crystal & symmetry & system & method & ionization energy [eV] \\
\hline
Ag2CdGeTe2Se2(20-1) surface & C2 & Te-terminated, with Ge beneath, from the bulk band edges & r2SCAN+rVV10 & 5.36 \\
calcium zinc oxysulfide(10-10) surface & P6_3mc & terminated by half a layer of Zn2O2, with CaS beneath, from the bulk band edges & r2SCAN & 5.51 \\
Cd3TeS2(100) surface & Fdd2 & Cd-terminated, with CdTeS2 beneath, from the bulk band edges & HSE06 & 6.15 \\
Ag3Ga2AlSe6 & I-4 & (110) surface, ending in 3 Se over Ag3GaAl2, from the bulk band edges & HSE06 & 6.17 \\
LiSrBS3(010) surface & Pnma & terminated by half a layer of Li, with S beneath, from the bulk band edges & r2SCAN & 5.60 \\
alpha-PbO2-type magnesium difluoride(110) surface & - & F-terminated, with Mg beneath, from the bulk band edges & r2SCAN & 9.74 \\
SrRh2(P2O7)2 & P-1 & (010) surface, ending in half a plane of SrRh over O, from the bulk band edges & HSE06 & 5.24 \\
C2H4CuN8O2(10-1) surface & P-1 & H-terminated, with N beneath, from the bulk band edges & r2SCAN+rVV10 & 6.72 \\